First-principles data

transition-state theory on ωB97M-V//r2SCAN+rVV10 run on strained Si(001)-2x1:Cl (+1.5% in-plane, negative for compression), reaction SiH4(g) + Cl* → H* + SiH3Cl(g) (exchange with a surface group; the two bonds swap partners) at a surface Si atom, 2.44 nm² cell (remark: not checked against measurements) finished: log10 of the gas-surface reaction rate in s⁻¹ per free site at a reactant gas pressure of 1 Torr and 400 °C = -8.3, log10 of the gas-surface reaction rate in s⁻¹ per free site at a reactant gas pressure of 1 Torr and 600 °C = -5.7, log10 of the gas-surface reaction rate in s⁻¹ per free site at a reactant gas pressure of 1 Torr and 800 °C = -4.0, log10 of the gas-surface reaction rate in s⁻¹ per free site at a reactant gas pressure of 1 Torr and 1000 °C = -2.8
transition-state theory on HSE06-D3(BJ)//r2SCAN+rVV10 run on amorphous SiO2 with 4.1 × 10¹⁴ OH groups/cm², reaction O-H* + Si2H6 → O-SiH2(SiH3)* + H2 (first ligand exchange), 1.45 nm² cell (remark: r2SCAN+rVV10 missed its lab check on barriers; one patch of a glass that a learned potential made) finished: log10 of the pseudo-first-order rate constant (s⁻¹) for reaction of a free site with the gas at 1 Torr and 100 °C = -11.9, log10 of the pseudo-first-order rate constant (s⁻¹) for reaction of a free site with the gas at 1 Torr and 200 °C = -9.3, log10 of the pseudo-first-order rate constant (s⁻¹) for reaction of a free site with the gas at 1 Torr and 300 °C = -7.6, log10 of the pseudo-first-order rate constant (s⁻¹) for reaction of a free site with the gas at 1 Torr and 400 °C = -6.3, lg(k/s⁻¹) for passage over the barrier from the adsorbed state at 100 °C = -9.9, lg(k/s⁻¹) for passage over the barrier from the adsorbed state at 200 °C = -5.5
transition-state theory on rev-vdW-DF2//r2SCAN+rVV10 run on (100) surface of Si0.5Ge0.5 in the 2×1 reconstruction with one H at each end of every dimer, etch step (*Ge)(*Si)Si(OH)2 + H2O(g) → (*Ge)Si(OH)3 + *SiH (H2O breaking the Si-Si back bond; once the site has reacted with 1 H2O), at the Si that starts bonded to O at 1.64, O at 1.65, Si at 2.36 and Ge at 2.41 Å, whose 2.36 Å bond breaks, 1.22 nm² cell (remark: r2SCAN+rVV10 missed its lab check on barriers; one random arrangement of the alloy) finished: log₁₀[r(1 Torr, 25 °C)/s⁻¹] for reaction from the gas phase (r per free site) = -12.7, log₁₀[r(1 Torr, 250 °C)/s⁻¹] for reaction from the gas phase (r per free site) = -6.5, log₁₀[r(1 Torr, 600 °C)/s⁻¹] for reaction from the gas phase (r per free site) = -3.1, log10 of the rate constant in s⁻¹ for passage from the adsorbed state through the TS at 25 °C = -9.3, log10 of the rate constant in s⁻¹ for passage from the adsorbed state through the TS at 250 °C = -0.3, log10 of the rate constant in s⁻¹ for passage from the adsorbed state through the TS at 600 °C = 4.5
transition-state theory on RPBE//r2SCAN+rVV10 run on H-covered Ge(111), reaction GeH3(g) + H* → GeH4(g) (abstraction by a radical) at a surface Ge atom, 1.25 nm² cell (remark: r2SCAN+rVV10 missed its lab check on barriers) finished: log10 of the gas-surface reaction rate in s⁻¹ per free site at a reactant gas pressure of 1 Torr and 300 °C = 1.5, log10 of the gas-surface reaction rate in s⁻¹ per free site at a reactant gas pressure of 1 Torr and 400 °C = 1.9, log10 of the gas-surface reaction rate in s⁻¹ per free site at a reactant gas pressure of 1 Torr and 500 °C = 2.2